Simulation summary

| formula | space group | case | theory | specific surface energy [J/m^2] |
|---|---|---|---|---|
| orthorhombic Ba2GaSe | Cmcm, no. 63 | (001)-oriented surface, 9.0 Å film | GGA-PBEsol | 0.62 |